DFT results

According to r2SCAN with semicore states, a Zn atom (bonded to 4 O at 1.91 to 2.05 Å) in amorphous Ga-Zn oxide (Ga:Zn = 1:1) (defect-free, quenched sample 7) (remark: such values missed their lab check; a learned potential made the glass) has a ⁶⁷Zn C_Q of 17.4 MHz. At the HSE06 on r2SCAN geometries level, a Zn atom (bonded to 4 O; 3.99 Å from the defect) at interstitial H (charge -1; as H on metal; nearest metals Zn at 1.7 Å, Zn at 2.0 Å, In at 2.0 Å, In at 2.8 Å and Zn at 3.3 Å) in amorphous In-Zn oxide (In:Zn = 1:2) (remark: such values missed their lab check; a learned potential made the glass; it may ionize in a larger cell; usually not the lowest form at this charge; the sign means little, as η is near 1) shows a ⁶⁷Zn C_Q of 19.9 MHz.